Calculations on Rh (001) deposited on zircon-type HfSiO4 (101) with r2SCAN+rVV10 yield an interfacial separation of 2.05 Å.
Calculations on Cu3Au (111) deposited on paratellurite-type TeO2 (101) with r2SCAN+rVV10 yield an interfacial separation of 2.21 Å.
Calculations on Mo (110) deposited on orthorhombic perovskite-type NaTaO3 (120) with r2SCAN+rVV10 yield an interfacial separation of 1.29 Å.
Calculations on Pt (111) deposited on HfO2 (001) (baddeleyite type) with r2SCAN+rVV10 yield an interfacial separation of 1.74 Å.